When a chlorine dopant on a selenium site (ClSe) in chalcopyrite copper indium selenide (1/16 substitution) is calculated with r2SCAN+D3(BJ) (remark: doubtful: it includes the strain energy of another functional's geometry), the substitutional energy is 0.75 eV.
We ran PET-MAD-S 1.6 (machine-learned potential) on an indium dopant on an iridium site (InIr) in Cu3Au-type NbIr3 (1/24 substitution) and found that its substitutional energy is 1.46 eV.
When P substituting for Se in CuAl2Se4 in P-42m (1 in 16) is calculated with hybrid DFT (HSE06) (remark: doubtful: a reported test of magnetic order or of stability may not show what is said of it), the substitutional energy is 0.91 eV.
We ran DFT (PBEsol) on a lutetium dopant on a calcium site (LuCa) in CaTiF6 (calcium fluorotitanate) in C2/m (1/4 substitution) and found that its substitutional energy is 0.05 eV.
We ran PET-OMat-S (machine-learned potential) on a tellurium dopant on a sulfur site (TeS) (site 3 of 3) in hexagonal digallium trisulfide in P61 (1/18 substitution) and found that its substitutional energy is 0.91 eV.
We ran hybrid DFT (HSE06) on a copper dopant on a cobalt site (CuCo) in Co1 O4 Pt1 in I41md (1/4 substitution) and found that its substitutional energy is 2.75 eV.
We ran PET-OMat-S (machine-learned potential) on a silicon dopant on an arsenic site (SiAs) (site 3 of 4) in As4 Ga3 In3 P2 in P1 (1/8 substitution) and found that its substitutional energy is 1.29 eV.
We ran PET-MAD-S 1.6 (machine-learned potential) on a tungsten dopant on a scandium site (WSc) in ScSi2 (scandium disilicide) in C2/c (1/16 substitution) and found that its substitutional energy is 1.62 eV.
When Bi substituting for Se (site 3 of 4) in InGa7Se4S4 in Pm (1 in 8) is calculated with PET-OMat-S+D3(BJ) (machine-learned potential), the substitutional energy is 2.12 eV.
We ran MACE-MPA-0 (machine-learned potential) on Mo substituting for Nb (3-fold site) in HfNb2WC3 in R3m (1 in 14) and found that its substitutional energy is 0.68 eV.
We ran MACE-MPA-0+D3(BJ) (machine-learned potential) on an arsenic dopant on a cadmium site (AsCd) in rock-salt cadmium monosulfide (1/27 substitution) and found that its substitutional energy is 1.10 eV.
When Bi substituting for Sb in LaRhNiSnSb in Cmme (1 in 6) is calculated with MACE-MPA-0 (machine-learned potential), the substitutional energy is 0.89 eV.